When Na₂Sr₇Al₆F₃₄ [C2/m] is calculated with r2SCAN, the frequency of the strongest IR mode is 589 cm-1, the IR intensity of the most intense mode is 1951 km/mol, the infrared intensity sum is 13270 km/mol and the maximum polar-mode LO frequency ω_LO is 715 cm-1.

We ran HSE06 with spin–orbit coupling on positive charge carriers (holes) in Al₂SeS₂ [I4₁md] and found that its absolute Seebeck coefficient S(T = 900 K) at doping level N = 1e+18 cm⁻³ is 805 μV K⁻¹, its absolute Seebeck coefficient S(T = 900 K) at doping level N = 1e+19 cm⁻³ is 607 μV K⁻¹, its absolute Seebeck coefficient S(T = 900 K) at doping level N = 1e+20 cm⁻³ is 409 μV K⁻¹ and its absolute Seebeck coefficient S(T = 900 K) at doping level N = 1e+21 cm⁻³ is 212 μV K⁻¹.

We ran r2SCAN with spin–orbit coupling on positive charge carriers (holes) in Mg₂InSbN₄ [Pmn2₁] and found that its absolute Seebeck coefficient S(T = 900 K) at doping level N = 1e+18 cm⁻³ is 810 μV K⁻¹, its absolute Seebeck coefficient S(T = 900 K) at doping level N = 1e+19 cm⁻³ is 612 μV K⁻¹, its absolute Seebeck coefficient S(T = 900 K) at doping level N = 1e+20 cm⁻³ is 415 μV K⁻¹ and its absolute Seebeck coefficient S(T = 900 K) at doping level N = 1e+21 cm⁻³ is 228 μV K⁻¹.

When electrons in Na2Si2O5 [P21/c] is calculated with r2SCAN with spin–orbit coupling, the absolute Seebeck coefficient S(T = 900 K) at doping level N = 1e+18 cm⁻³ is -548 μV K⁻¹, the absolute Seebeck coefficient S(T = 900 K) at doping level N = 1e+19 cm⁻³ is -351 μV K⁻¹ and the absolute Seebeck coefficient S(T = 900 K) at doping level N = 1e+20 cm⁻³ is -166 μV K⁻¹.

When Y₃IrO₆ [R3̄] is calculated with r2SCAN, the static k value is 13.3.

We ran r2SCAN on Ba₂CuO₂Cl [R3̄m] (remark: without LO-TO splitting) and found that its maximum zone-center phonon frequency (no LO-TO splitting) is 645 cm-1.

We ran r2SCAN and HSE06 on LiO3 [Imm2] (remark: signs depend on the cell's orientation) and found that its piezoelectric coefficient d15 is 5.5 pC/N, its piezoelectric coefficient d24 is -15.9 pC/N, its piezoelectric coefficient d31 is 2.5 pC/N, its piezoelectric coefficient d32 is 1.0 pC/N and its piezoelectric coefficient d33 is -2.5 pC/N.

When HfZr₃N [Pm3̄m] is calculated with r2SCAN, the free-carrier plasma frequency is 4.3 eV, the Fermi velocity v_F (rms) is 0.39 ×10⁶ m/s, the electron–phonon coupling-weighted log-average phonon energy ħω_log is 16 meV, the root-mean-square phonon energy ħω_2 weighted by electron–phonon coupling is 21 meV, the product λ⟨ω²⟩ of electron-phonon coupling strength and mean-square phonon energy is 230 meV² and the λ-weighted median phonon energy is 17 meV.

When Ba₂MoO₃F₄ [Cc] (at T = 300 K) is calculated with r2SCAN, the cubic force at classical thermal amplitudes (% of harmonic) is 17, the percentage share of four-phonon interactions in the scattering of heat-conducting phonons is 11 and the Wigner coherence term as a percentage of total κ_L is 29.

We ran HSE06 with spin–orbit coupling on CB electrons in V₂MoO₈ [Cmm2] and found that its maximum power factor divided by relaxation time at room temperature is 8.3 ×10¹⁰ W/(m K² s), its maximum power factor divided by relaxation time at 600 K is 22 ×10¹⁰ W/(m K² s) and its maximum power factor divided by relaxation time at 900 K is 31 ×10¹⁰ W/(m K² s).

When spinel AgInCr₄S₈ (at T = 300 K) is calculated with r2SCAN, the phonon thermal conductivity is 8.8 W/(m K), the phonon thermal conductivity of the isotopically pure crystal is 8.8 W/(m K), the lattice contribution to the thermal conductivity with 100 nm grains is 3.9 W/(m K), the lattice thermal diffusivity α_L is 4.6 mm²/s, the constant-volume heat capacity is 1.91 MJ/(m³ K) and the heat-capacity-weighted anharmonic linewidth-to-frequency ratio in percent is 0.71.

We ran r2SCAN+rVV10 and r2SCAN on In₂TeSe₂ [I4₁md] and found that its electron Fröhlich parameter α_e is 0.650, its stabilisation energy of the electron polaron is 13 meV, its conduction-band polaron mass is 0.21 mₑ, its hole Fröhlich coupling constant is 1.53, its polaronic binding energy of a hole is 30 meV and its m* (hole polaron) is 1.9 mₑ.

When Cu₄MnSi₂S₇ [C2] (at T = 600 K) is calculated with r2SCAN, the cubic force at classical thermal amplitudes (% of harmonic) is 29, the percentage share of four-phonon interactions in the scattering of heat-conducting phonons is 22 and the Wigner coherence term as a percentage of total κ_L is 13.

We ran HSE06 with spin–orbit coupling on holes in monoclinic As2Se3 [P21/c] and found that its maximum power factor divided by relaxation time at room temperature is 10 ×10¹⁰ W/(m K² s), its maximum power factor divided by relaxation time at 600 K is 21 ×10¹⁰ W/(m K² s) and its maximum power factor divided by relaxation time at 900 K is 29 ×10¹⁰ W/(m K² s).

When positive charge carriers (holes) in arsenopyrite-type IrN₂ is calculated with HSE06 with spin–orbit coupling, the absolute Seebeck coefficient S(T = 300 K) at doping level N = 1e+18 cm⁻³ is 488 μV K⁻¹, the absolute Seebeck coefficient S(T = 300 K) at doping level N = 1e+19 cm⁻³ is 303 μV K⁻¹, the absolute Seebeck coefficient S(T = 300 K) at doping level N = 1e+20 cm⁻³ is 173 μV K⁻¹ and the absolute Seebeck coefficient S(T = 300 K) at doping level N = 1e+21 cm⁻³ is 65 μV K⁻¹.

When LaBiO₂Te [I4mm] is calculated with r2SCAN with spin–orbit coupling (remark: The undoped crystal's own electrons and holes change the coefficient by 10 μV/K or more up to 10¹⁸ per cm³ at 600 K and up to 10¹⁹ at 900 K, and the second set's often at heavier doping and lower temperature too. Those values hang on the gap, and on giving electrons and holes the same relaxation time. r2SCAN usually makes a gap too narrow. HSE06 gives these bands a gap of 1.01 eV), the 600 K conductivity-to-relaxation-time ratio (undoped) is 0.0059 ×10¹⁸ per Ω m s and the 900 K conductivity-to-relaxation-time ratio (undoped) is 0.13 ×10¹⁸ per Ω m s.

We ran r2SCAN on LaSi₃N₅ [P2₁2₁2₁] and found that its powder SHG coefficient is 2.48 pm/V, its maximum SHG coefficient d for parallel pump and harmonic polarizations is 3.39 pm/V and its Miller δ is 0.039 pm/V.

We ran r2SCAN on RbSbB₂O₆ [Pmn2₁] and found that its maximum electronic contribution to the Pockels coefficient is 0.76 pm/V.

We ran r2SCAN on L12 VPt₃ and found that its phonon contribution to the Helmholtz free energy (T = 50 K) is 26 meV atom⁻¹, its phonon contribution to the Helmholtz free energy (T = 100 K) is 22 meV atom⁻¹, its phonon contribution to the Helmholtz free energy (T = 200 K) is 0.0 meV atom⁻¹, its phonon contribution to the Helmholtz free energy (T = 298 K) is -32 meV atom⁻¹, its phonon contribution to the Helmholtz free energy (T = 600 K) is -176 meV atom⁻¹ and its phonon contribution to the Helmholtz free energy (T = 1000 K) is -426 meV atom⁻¹.

We ran r2SCAN with spin–orbit coupling on CB electrons in triclinic CaSi₂O₅ and found that its maximum power factor divided by relaxation time at room temperature is 2.8 ×10¹⁰ W/(m K² s), its maximum power factor divided by relaxation time at 600 K is 7.8 ×10¹⁰ W/(m K² s) and its maximum power factor divided by relaxation time at 900 K is 14 ×10¹⁰ W/(m K² s).

We ran r2SCAN on Zn₂GeS₄ [I4̄2m] and found that its maximum longitudinal piezoelectric coefficient e_33* is 0.13 C/m2, its maximum longitudinal piezoelectric strain coefficient is 1.8 pC/N, its max. shear d coefficient is 5.5 pC/N, its absolute value of the hydrostatic piezoelectric charge coefficient is 0.0 pC/N, its effective g_33 along the optimum direction is 24.6 mV m/N and its largest squared thickness coupling factor is 0.2 %.

When MgZnTe2 [Pna21] is calculated with r2SCAN+rVV10, the averaged Mg self-IFC is 82 N/m, the averaged Zn self-IFC is 83 N/m and the averaged Te self-IFC is 108 N/m.

When rhombohedral YOCl is calculated with r2SCAN and r2SCAN+rVV10, the maximum polar-mode LO frequency ω_LO is 580 cm-1.

We ran r2SCAN on Cs₃SnF₇ [P4/mbm] and found that its E_above_hull is 4 meV atom⁻¹, its atomization energy per atom is 4.03 eV/atom, its crystal density is 4.64 g/cc and its spin-orbit-corrected formation energy per atom is -2.981 eV/atom.